DFT results

[r²SCAN+D3(BJ)] monoclinic Hf2Sn2S3Se5 (space group Pm, No. 6), neutral missing sulfur atom (site 2 of 3), relative to the pure elements, supercell of 24 atoms (remark: doubtful): defect formation energy = 2.09 eV
[HSE06@PBE] cassiterite (SnO2), neutral interstitial oxygen, (001)-oriented, in-plane biaxial strain of +3%, supercell size 24 atoms: calculated widest gap in the density of states around E_F = 2.141 eV, calculated HOMO-LUMO energy gap ΔE_HL = 2.141 eV; vs observed: undoped SnO2 (P42/mnm): band gap 3.6 eV (0 K)
[GFN1-xTB (tight binding)] cubic SiGe7 (space group P-43m, No. 215): mean atomic volume = 24.0 Å^3/atom
[r²SCAN] trigonal TaWC (space group P3m1, No. 156), neutral missing tungsten atom, relative to the pure elements, supercell of 27 atoms: defect formation energy = 3.06 eV
[MACE-MPA-0 (machine-learned potential)] monoclinic InSc2AlO6 (space group Cm, No. 8): elastic Debye temperature θ_D = 478.2 K
[PBE] trigonal Mg2CdZnS4(11-20) slab (space group P3m1, No. 156), d_slab = 8.1 Å: CBM depth below vacuum = 3.69 eV
[PBE] HfTa4C5 (space group C2/m), neutral H interstitial, 30-atom cell: electronic density of states near the Fermi level (within about 0.4 eV) = 0.274 states/eV per atom
[r²SCAN] monoclinic Mg5S3Se2(010) slab (space group Cm, No. 8), d_slab = 8.2 Å: E_vac − E_VBM = 6.58 eV
[PBEsol] cubic Mg2Si (space group Fm-3m, No. 225), neutral copper in an interstitial position, 24-atom simulation cell, Si-rich chemical potentials: defect formation energy = 0.69 eV
[HSE06@PBE] LiGaS2 (space group I-42d), As substituting for S, 1 in 16: calculated widest gap in the density of states around E_F = 1.687 eV, calculated HOMO-LUMO energy gap ΔE_HL = 1.450 eV, total magnetic moment per cell = 1 Bohr magnetons, max. atomic spin moment m_s = 0.290 Bohr magnetons; vs observed: undoped LiGaS2 (Pna21): band gap 4.15 eV
[BLYP+D3] Lu2CaS4 (space group I41/amd), In substituting for Ca, 1 in 4 (remark: doubtful): total magnetic moment per cell = 0.000 Bohr magnetons, max. atomic spin moment m_s = 0.000 Bohr magnetons
[HSE06] orthorhombic Pb4S2TeSe (space group Fmm2, No. 42): calculated E_gap = 0.97 eV
[PBE+D3(BJ)] InGa5N6 (space group R3), C substituting for N (site 2 of 4), 1 in 12: calculated widest gap in the density of states around E_F = 1.242 eV, calculated HOMO-LUMO energy gap ΔE_HL = 0.000 eV
[PBEsol] pyrite-type PtSb2 (space group Pa-3), Au substituting for Pt, 1 in 8: substitutional energy = 1.30 eV
[PBEsol] NaAlGe (space group P4/nmm): formation enthalpy = -0.19 eV/atom
[PBEsol] orthorhombic PdNiGe2(100) slab (space group Pmn21, No. 31), d_slab = 5.3 Å: electronic density of states near the Fermi level (within about 0.2 eV) = 0.444 states/eV per atom